| Formula | Symmetry | Theory | Result | expt. |
|---|---|---|---|---|
| Ta₂Nb₂W₃As₂ | I4/mmm | DFT-r2SCAN | calculated density 13.50 g/cc; decomposition energy (negative if stable) 122 meV atom⁻¹; cohesive energy Ec 6.79 eV per atom; density of states at the Fermi level 0.37 per eV per atom | - |
| Hf2Ta4W2N9 | Amm2 | DFT-r2SCAN | calculated density 12.79 g/cc; decomposition energy (negative if stable) 121 meV atom⁻¹; cohesive energy Ec 7.30 eV per atom; density of states at the Fermi level 0.08 per eV per atom | - |
| Y₂ScNi | Pnma | revTPSS | calculated density 4.92 g/cc; density of states at the Fermi level 1.06 per eV per atom | - |
| InZr₂N₃ | R-3m | DFT-r2SCAN | calculated density 6.46 g/cc; decomposition energy (negative if stable) 55 meV atom⁻¹; cohesive energy Ec 6.05 eV per atom; density of states at the Fermi level 0.05 per eV per atom | - |
| BaMnO2 | P3121 | r2SCAN+U | calculated density 5.31 g/cc; decomposition energy (negative if stable) -2 meV atom⁻¹ | - |
| NaLuF₄ | P3 | DFT-r2SCAN | calculated density 6.56 g/cc; decomposition energy (negative if stable) -41 meV atom⁻¹; cohesive energy Ec 5.44 eV per atom | - |
| Mn3Fe3SiBP | P-6 | DFT-r2SCAN | calculated density 6.72 g/cc; decomposition energy (negative if stable) 26 meV atom⁻¹; cohesive energy Ec 4.60 eV per atom; density of states at the Fermi level 0.43 per eV per atom | - |
| YIr₃ | Pm-3m | DFT-r2SCAN | calculated density 16.88 g/cc; decomposition energy (negative if stable) 230 meV atom⁻¹; cohesive energy Ec 6.79 eV per atom; density of states at the Fermi level 1.02 per eV per atom | - |
| MgAl2SnAs4 | I-4 | DFT-r2SCAN | calculated density 4.12 g/cc; decomposition energy (negative if stable) 12 meV atom⁻¹; cohesive energy Ec 3.46 eV per atom | - |
| NiPt₂P₆ | Pbca | DFT-r2SCAN | calculated density 7.81 g/cc; decomposition energy (negative if stable) 26 meV atom⁻¹; cohesive energy Ec 4.69 eV per atom | - |
| antiperovskite La₃AlN | - | DFT-PBEsol | calculated density 5.99 g/cc; decomposition energy (negative if stable) -49 meV atom⁻¹; density of states at the Fermi level 0.52 per eV per atom | - |
| Na₄Cu₆ZnP₁₆ | I-43m | DFT-PBEsol | calculated density 3.78 g/cc; decomposition energy (negative if stable) 101 meV atom⁻¹; density of states at the Fermi level 0.34 per eV per atom | - |
| Be₂GeO₄ | R-3 | DFT-r2SCAN | calculated density 3.89 g/cc; decomposition energy (negative if stable) -14 meV atom⁻¹; cohesive energy Ec 5.76 eV per atom | density 3.868 g/cm³ (R-3) |
| HfPtGe | Pnma | DFT-r2SCAN | calculated density 14.71 g/cc; decomposition energy (negative if stable) 108 meV atom⁻¹; cohesive energy Ec 6.27 eV per atom; density of states at the Fermi level 0.05 per eV per atom | - |
| Y₂ScPt₇P₃ | I-4m2 | DFT-r2SCAN | calculated density 12.60 g/cc; decomposition energy (negative if stable) -41 meV atom⁻¹; cohesive energy Ec 6.01 eV per atom; density of states at the Fermi level 0.35 per eV per atom | - |
| CrTiO3 | P-1 | r2SCAN+U | calculated density 4.78 g/cc; decomposition energy (negative if stable) 25 meV atom⁻¹ | - |